Task: estimate the PBEsol on r2SCAN geometries result for Pt on Al's site in Ni2Al3 (space group P-3m1) (the lowest of the inequivalent sites, rich limits set by the pure elements or spontaneous vacancies, ignoring other compounds) (remark: not checked against measurements).
Answer: dissolution energy of Pt from bulk Pt (Ni-rich) -0.54 eV and dissolution energy of Pt from bulk Pt (Al-rich) 0.49 eV

Task: estimate the r2SCAN meta-GGA result for S bound to the Au vacancy in AuAl₂ (space group No. 225) (S coordination: 8 Al, incl. E_f(V_Au) vs. elemental Au, S source: H₂S, H₂ released) (remark: not checked against measurements).
Answer: heat of solution without zero-point correction 1.57 eV and heat of solution with zero-point correction 1.45 eV

Task: estimate the r2SCAN meta-GGA result for substitutional Pt on the Ru site in RuSi (space group No. 221) (chemical potentials bounded by the elemental phases or spontaneous vacancy formation, competing compounds not considered) (remark: not checked against measurements; may not be converged with the cell's size).
Answer: dissolution energy of Pt from bulk Pt (Ru-rich) 0.46 eV and dissolution energy of Pt from bulk Pt (Si-rich) 0.19 eV

Q: What does PBEsol on r2SCAN geometries give for Sb on Nb's site in Nb2N (space group P-31m) (remark: not checked against measurements)?
A: The heat of solution of antimony (references: bulk Sb and bulk Nb) is 3.69 eV.